DFT results

Within r²SCAN, NiZr$_{12}$Sn$_{3}$O$_{32}$ [Fmm2] (treated as non-magnetic) is found to have a ΔE$_{f}$ of -3.14 eV/atom.
Within r²SCAN, HfTiC [C2/m] is found to have a ΔE$_{f}$ of -0.69 eV/atom.
Within r²SCAN, Sc$_{5}$GeSe$_{5}$ [C2/m] is found to have a ΔE$_{f}$ of -1.79 eV/atom.
Within HSE06, BiMgO$_{3}$ [R3] is found to have a ΔE$_{f}$ of -1.58 eV/atom.
Within r2SCAN+rVV10, BaCaTe$_{2}$ [R$\bar{3}$m] is found to have a ΔE$_{f}$ of -2.00 eV/atom.
Within r2SCANh, Be8SnGe7As4P12 [P1] is found to have a ΔE$_{f}$ of -0.31 eV/atom.
SnICl [Pnma] was studied in r2SCAN+rVV10, where its ΔE$_{f}$ equals -0.89 eV/atom.
Within r²SCAN, Ir$_{3}$Ge$_{7}$ [Im$\bar{3}$m] is found to have a ΔE$_{f}$ of -0.23 eV/atom.
Within r2SCAN+U, Sr2CrO5 [C2/m] is found to have a ΔE$_{f}$ of -2.56 eV/atom.
Within r²SCAN, Hf$_{2}$Ni$_{3}$Si [P6$_{3}$/mmc] is found to have a ΔE$_{f}$ of -0.66 eV/atom.
La$_{2}$Te$_{2}$S [Pnma] was studied in r2SCAN+rVV10, where its ΔE$_{f}$ equals -2.10 eV/atom.
Within r²SCAN, MnPd8Te2 [C2/m] is found to have a ΔE$_{f}$ of -0.29 eV/atom.
Within r²SCAN, Li$_{4}$Cu$_{3}$Mn$_{3}$Sb$_{2}$O$_{16}$ [Cm] is found to have a ΔE$_{f}$ of -1.70 eV/atom.
Sr$_{23}$Hf$_{4}$TiO$_{32}$ [Cmmm] was studied in r2SCAN0, where its ΔE$_{f}$ equals -3.15 eV/atom.
KSr$_{2}$Si$_{4}$O$_{10}$F [P$\bar{1}$] was studied in r²SCAN, where its ΔE$_{f}$ equals -3.17 eV/atom.
Within r²SCAN, MgTiGa$_{2}$ [P4/mmm] is found to have a ΔE$_{f}$ of -0.35 eV/atom.
Within r2SCAN+rVV10, KVO$_{3}$ [Pbcm] is found to have a ΔE$_{f}$ of -2.57 eV/atom. Experiment gives it a formation enthalpy of -1170 kJ/mol (orthorhombic).
Al$_{3}$Hf$_{16}$N$_{12}$Br [P6$_{3}$/mmc] (treated as non-magnetic) was studied in r²SCAN, where its ΔE$_{f}$ equals -1.46 eV/atom.
Within r²SCAN, Bi$_{7}$NbSi$_{8}$O$_{28}$ [P1] is found to have a ΔE$_{f}$ of -2.29 eV/atom.
Within r2SCAN+rVV10, Ba2In2Sb3 [C2/m] is found to have a ΔE$_{f}$ of -0.81 eV/atom.
CoIn$_{24}$Si$_{23}$O$_{72}$ [P312] was studied in r²SCAN, where its ΔE$_{f}$ equals -2.32 eV/atom.
Within r²SCAN, TlZnF3 [Pm-3m] is found to have a ΔE$_{f}$ of -2.35 eV/atom.
La$_{4}$AgO$_{7}$ [P$\bar{1}$] was studied in HSE06, where its ΔE$_{f}$ equals -2.93 eV/atom.
Within r²SCAN, Cd2ZnS3 [Imm2] is found to have a ΔE$_{f}$ of -0.86 eV/atom.
CaMg6Zn2 [P4/mmm] was studied in r²SCAN, where its ΔE$_{f}$ equals -0.10 eV/atom.
Y$_{17}$Zr$_{6}$VO$_{36}$ [P1] was studied in r²SCAN, where its ΔE$_{f}$ equals -3.65 eV/atom.
Within r²SCAN, AuP$_{2}$ [P2$_{1}$/c] is found to have a ΔE$_{f}$ of -0.06 eV/atom.
GaAl$_{8}$ [I4/mmm] was studied in r²SCAN, where its ΔE$_{f}$ equals 0.03 eV/atom.
Within r2SCAN+U, VP2O7 [P21] is found to have a ΔE$_{f}$ of -2.46 eV/atom.
Within r²SCAN, CaNi$_{2}$F$_{6}$ [P$\bar{3}$1m] is found to have a ΔE$_{f}$ of -2.90 eV/atom.
Within r²SCAN, Sr$_{3}$LaV$_{3}$O$_{10}$ [P4/mmm] is found to have a ΔE$_{f}$ of -3.12 eV/atom.
Within r²SCAN, parakeldyshite (Na$_{2}$ZrSi$_{2}$O$_{7}$) [P$\bar{1}$] is found to have a ΔE$_{f}$ of -3.01 eV/atom. When it is measured, the formation enthalpy is -865.93 kcal/mol, or -3.1292 eV/atom (298 K).